Simulation summary

1. Sr2PuRuO6 in P21/c: r2SCAN+U quadrupole coupling size (Ru) 150 MHz, highest NQR line (Ru) 44.7 MHz
2. C2H9AgN2O2 in P21/c: r2SCAN+rVV10 shifted to the HSE06 gap onset of direct absorption at 1 per μm 5.36 eV, theoretical onset above band gap 0.84 eV, onset of direct absorption at 10 per μm 5.47 eV, direct absorption at 589 nm 0.00 per μm, efficiency of an ideal solar cell 0.5 μm thick by direct absorption 0.0 %
3. Na$_{2}$CuBr$_{4}$ in C2/m: r2SCAN+rVV10 energy of formation -1.2 eV/atom
4. Ti$_{2}$Pd$_{3}$Ag in P4/mmm: r2SCAN interband ε2 (3 eV) 18, interband ε2 (5 eV) 8.0
5. Sc12Ni6Te in Im-3: r2SCAN interband ε2 (0.5 eV) 37, interband ε2 (0.75 eV) 50, interband ε2 (1 eV) 40, interband ε2 (1.25 eV) 32, interband ε2 (1.5 eV) 20, interband ε2 (2 eV) 21
6. Ag$_{4}$Au$_{5}$Al in P4/mmm: r2SCAN nearest neighbours (Au–Al) 2.68 Å, nearest neighbours (Ag–Au) 2.89 Å
7. Ti$_{4}$Rh$_{5}$In in P4/mmm: r2SCAN mean Bader charge (Ti) 1.47 e, mean Bader charge (Rh) -1.27 e, mean Bader charge (In) 0.50 e
8. Ca$_{2}$Pd$_{4}$AuSb$_{3}$ in P-4m2: r2SCAN interband ε2 (3 eV) 6.6, interband ε2 (5 eV) 6.4
9. Y$_{2}$ZrZn$_{3}$ in P-3m1: r2SCAN mean Bader charge (Y) 1.47 e, mean Bader charge (Zr) 0.94 e, mean Bader charge (Zn) -1.29 e
10. Gd2Ni12P7 in P-6: r2SCAN mean Bader charge (Gd) 1.57 e, mean Bader charge (Ni) 0.11 e, mean Bader charge (P) -0.63 e
11. NiZn$_{15}$ in P-6m2: r2SCAN nearest neighbours (Ni–Zn) 2.58 Å, nearest neighbours (Zn–Zn) 2.61 Å
12. Ag3NSeO3 in R3c: r2SCAN distance to the next valence band 0.00 eV
13. Na5Ga3F14 in P21/c: r2SCAN energy above hull 2 meV/atom, cohesive energy 4.19 eV/atom, density 3.65 g/cm³
14. Sc4CCl5 in C2/m: r2SCAN unscreened plasma energy of free electrons 2.05 eV, least unscreened plasma energy over polarisations 0.65 eV, lowest plasmon 2.49 eV, width of clear window above plasmon 0.00 eV, sunlight absorbed by an opaque piece 68 %, daylight through a 10 nm film 55 %
15. TlBaMnCl$_{5}$ in C2/c: r2SCAN+U+rVV10 shifted to the HSE06 gap onset of direct absorption at 1 per μm 5.40 eV, theoretical onset above band gap 0.04 eV, onset of direct absorption at 10 per μm 5.76 eV, direct absorption at 589 nm 0.00 per μm, efficiency of an ideal solar cell 0.5 μm thick by direct absorption 0.0 %
16. Sr$_{5}$Mg$_{4}$Ag in P4/mmm: r2SCAN field gradient Vzz (Ag) -1.94 ×10²¹ V/m², field gradient's asymmetry (Ag) 0.00
17. La$_{9}$Sb$_{16}$Br$_{3}$ in P6$_{3}$/m: r2SCAN+rVV10 mean electron mass 0.70 m_e
18. Pd$_{3}$Au$_{2}$Zn$_{4}$ in C2/m: r2SCAN bulk modulus 150 GPa
19. Sc$_{3}$Cu$_{2}$In$_{3}$ in P-62m: r2SCAN mean Bader charge (Sc) 1.50 e, mean Bader charge (Cu) -1.21 e, mean Bader charge (In) -0.69 e
20. Ra$_{2}$AcOsO$_{6}$ in Fm-3m: r2SCAN mean Bader basin volume (Ra) 27.3 Å³, mean Bader basin volume (Ac) 19.9 Å³, mean Bader basin volume (Os) 10.6 Å³, mean Bader basin volume (O) 14.1 Å³
21. Sr$_{2}$AcNbO$_{6}$ in P2$_{1}$/c: r2SCAN energy of formation -3.2 eV/atom
22. AgPdSbS3 in P212121: r2SCAN electron mass (along a) 1.1 m_e, electron mass (along c) 1.3 m_e, electron mass (along b) 1.6 m_e
23. Ba2NdSbO6 in R-3: r2SCAN electron mass (in the ab plane) 0.49 m_e, electron mass (along c) 0.50 m_e
24. Y2Pa2Se7 in Imm2: r2SCAN volume 25 Å³/atom
25. Co$_{3}$B$_{7}$O$_{13}$I in R3c: r2SCAN+U mean Bader charge (Co) 1.38 e, mean Bader charge (B) 2.44 e, mean Bader charge (O) -1.59 e, mean Bader charge (I) -0.51 e
26. YNi$_{4}$Al$_{8}$ in I4/mmm: r2SCAN plasma frequency 4.28 eV, rms Fermi velocity 5.44 ×10⁵ m/s, resistivity times mean free path 15.9 ×10⁻¹⁶ Ω m², lowest plasma frequency 3.96 eV, highest plasma frequency 4.44 eV, resistivity times mean free path along best axis 15.2 ×10⁻¹⁶ Ω m²
27. BaGd2PtO5 in P4/mbm: r2SCAN elastic constant (C11) 212 GPa, elastic constant (C12) 117 GPa, elastic constant (C13) 91.1 GPa, elastic constant (C33) 278 GPa, elastic constant (C44) 55.2 GPa, elastic constant (C66) 76.2 GPa
28. Sr$_{2}$MgZn$_{2}$Sn$_{2}$(PO$_{4}$)$_{4}$ in P1: r2SCAN elastic constant (C11) 82.1 GPa, elastic constant (C12) 31.2 GPa, elastic constant (C13) 33.8 GPa, elastic constant (C22) 67.6 GPa, elastic constant (C23) 30.7 GPa, elastic constant (C33) 89.8 GPa
29. Sr$_{3}$Mg$_{4}$Ga$_{4}$ in Immm: r2SCAN elastic constant (C44) 21.6 GPa, elastic constant (C55) 28.7 GPa, elastic constant (C66) 37.6 GPa
30. VAgAu$_{6}$ in P4/mmm: r2SCAN field gradient Vzz (V) 2.04 ×10²¹ V/m², field gradient's asymmetry (V) 0.00, quadrupole coupling size (V) 2.56 MHz, highest NQR line (V) 0.549 MHz, field gradient Vzz (Ag) 0.84 ×10²¹ V/m², field gradient's asymmetry (Ag) 0.00
31. La2CuAu3Ga4 in P-4m2: r2SCAN permittivity at 633 nm (ε1) -5.0, permittivity at 633 nm (ε2) 18
32. GdIG (Gd$_{3}$Fe$_{5}$O$_{12}$): r2SCAN+U effective density of valence states at 300 K 1.3e+20 per cm³, distance to the next valence band of its spin 0.00 eV, distance to the valence top of the other spin 0.03 eV